{"compound": "orthorhombic Sr₂PdZn₃Ga₄", "space_group": "C222", "system": "point defect Ge_Ga (site 2 of 3), 1/12 substitution", "method": "DFT-PBEsol", "mean density of states in a window of roughly ±0.4 eV centred on E_F [states/eV per atom]": 0.429}